DFT (PBEsol) predicts that Ta2CoAl3 [R-3m] (-0.5% uniaxial strain along [11-20]) has a calculated band gap of 0.00 eV. DFT (LDA) predicts that orthorhombic Sr2PtO4 [Cmmm] (in the Ca2PtO4 lattice) has a calculated smallest direct gap of 1.026 eV. DFT (r2SCAN) gives monoclinic Pb2SiGe2 [Cm] a volume of 28.8 Å³ per atom. DFT (LDA) gives Li3Lu2ScPt3Ge3 [Imm2] (remark: doubtful: it includes the strain energy of another functional's geometry) a formation energy of -0.92 eV per atom. DFT (r2SCAN) gives 4H-ZnS [P63mc] (+6.75% shear strain between [1-100] and [11-20]) a calculated band gap of 2.56 eV. Experiment gives unstrained ZnS (4H, P63mc) a band gap of 3.85 eV. PBEsol+D3 gives monoclinic InGa3Al2Sb6 [Cm] (remark: doubtful: it includes the strain energy of another functional's geometry) a formation energy of -0.10 eV per atom. SevenNet-l3i5 (machine-learned potential) gives LaPtZn [P63/mmc] (remark: doubtful: it relaxed to a cell whose proportions differ from the given one's by over 8%) an elastic constant C44 of 15.12 GPa, a Poisson's ratio (Hill average) of 0.433, a longitudinal speed of sound in a polycrystal of 3.210 km/s, a transverse speed of sound in a polycrystal of 1.102 km/s and an elastic Debye temperature of 132.5 K. DFT (r2SCAN) predicts that tetragonal TiVNi2Si4 [P4/mmm] has a formation energy of -0.42 eV per atom. DFT (r2SCAN) predicts that orthorhombic Si3C [Pmn2_1] (biaxial ε∥ = -1%, (100) plane) has a density of states within about 0.2 eV of the Fermi level of 0.056 states/eV per atom, an energy relative to the unstrained cell of 3.289 meV/atom and a mean in-plane stress, positive in tension of -3.612 GPa. hybrid DFT (HSE06) gives tetragonal BaGa2Sb [P4mm] a lowest optical phonon at the zone centre (negative if imaginary) of 67.60 cm⁻¹. DFT (PBEsol) gives monoclinic BaSiS3 [C2/m] a shear modulus (Hill average) of 15.02 GPa, a Young's modulus (Hill average) of 39.38 GPa, a Poisson's ratio (Hill average) of 0.311, a longitudinal speed of sound in a polycrystal of 3.908 km/s and a transverse speed of sound in a polycrystal of 2.048 km/s. DFT (PBEsol) gives trigonal InB2P2Sb [P3m1] a density of states within about 0.2 eV of the Fermi level of 0.179 states/eV per atom, a shear modulus (Hill average) of 46.32 GPa, a Young's modulus (Hill average) of 118.7 GPa, an elastic constant C11 of 135.3 GPa, an elastic constant C12 of 57.67 GPa and an elastic constant C13 of 54.31 GPa. DFT (PBEsol) predicts that M-type LuTaO4 [C2/c] (-0.5% uniaxial strain along [001]) (remark: without LO-TO splitting) has a highest zone-center phonon frequency of 811 cm⁻¹. DFT (PBEsol) gives monoclinic ScPt2Si2 [C2/m] a bulk modulus of 171 GPa. AM05 predicts that BaRuAs [P4/nmm] (on the lattice of BaRuP) (remark: without LO-TO splitting) has a highest zone-center phonon frequency of 284 cm⁻¹. DFT (r2SCAN) predicts that CaGa3Al [I4mm] has a volume of 20.2 Å³ per atom. DFT (r2SCAN) gives rhombohedral CrMo3Ru2 [R-3m] a formation energy of 0.34 eV per atom. DFT (PBEsol) gives monoclinic PrGaSe2 [Pm] a net magnetic moment of 0.50 μB per atom. DFT (r2SCAN) predicts that orthorhombic Nb5Ir [Cmmm] has a lowest optical phonon at the zone centre (negative if imaginary) of 103.8 cm⁻¹. SOGGA gives Ba2CuAgN [P4/mmm] a formation energy of -0.25 eV per atom. LAK predicts that MoPt3Cu2 [P4/mmm] has a density of states within about 0.2 eV of the Fermi level of 0.546 states/eV per atom. rVV10 gives monoclinic AuAlSSe [Pm] (in the InAlSSe lattice) (remark: doubtful: a control may not isolate what it is meant to, or may not be quite as described; without LO-TO splitting) a highest zone-center phonon frequency of 392 cm⁻¹. PET-MAD-S 1.6 (machine-learned potential) gives tetragonal FrInO2 [I-42d] (+1% [100] uniaxial strain) a volume of 21.9 Å³ per atom. DFT (PBEsol) predicts that Zr2AuAg [Pmmm] (on the lattice of Zr2AuZn) has a density of states within about 0.2 eV of the Fermi level of 0.977 states/eV per atom, a mean Fermi velocity of 4.556 10⁵ m/s, a Drude plasma energy (mean over directions) of 6.521 eV and a resistivity times mean free path, ρλ (mean over directions) of 6.720 10⁻¹⁶ Ω m². hybrid DFT (HSE06) gives tetragonal Y2Ag [I4/mcm] a calculated band gap of 0.00 eV. DFT (PBEsol) predicts that orthorhombic CaGa2S2Se2 [Cccm] has a static dielectric constant of 12.1. r2SCAN+D3(BJ)-ATM gives Ca4SOF4 [C2/m] (remark: doubtful: it includes the strain energy of another functional's geometry) a formation energy of -3.62 eV per atom. MS1 predicts that orthorhombic YNi4Sn [Cmmm] has a density of states within about 0.2 eV of the Fermi level of 0.727 states/eV per atom. DFT (PBEsol) gives ZrSc3Fe2Pd2 [I4mm] a density of states within about 0.4 eV of the Fermi level of 0.562 states/eV per atom, a shear modulus (Hill average) of 51.64 GPa, a Young's modulus (Hill average) of 137.6 GPa, a highest zone-centre vibration of the computed cell of 293.2 cm⁻¹, an energy of mixing from Zr2FePd and Sc2FePd in the P4/mmm structure of -17.04 meV/atom and a Poisson's ratio (Hill average) of 0.333. DFT (r2SCAN) gives tetragonal Co4Al4SiGe3 [I4mm] (remark: doubtful: the cells may be in different spin or electronic states, so their differences needn't come from the stated change) an energy of mixing from CoAlGe and CoAlSi in the P4/nmm structure of -2.318 meV/atom. r2SCAN+SOC predicts that tetragonal Zr2AgAl [P4/mmm] (+1.5% [110] uniaxial strain) has a mean Fermi velocity of 3.596 10⁵ m/s, an energy relative to the unstrained cell of 1.400 meV/atom and a uniaxial stress, positive in tension of 1.570 GPa. HSEsol predicts that tetragonal Zn4SeSPo2 [I-4] (+3% [110] uniaxial strain) has a calculated smallest direct gap of 1.198 eV, an energy relative to the unstrained cell of 4.571 meV/atom and a uniaxial stress, positive in tension of 1.909 GPa.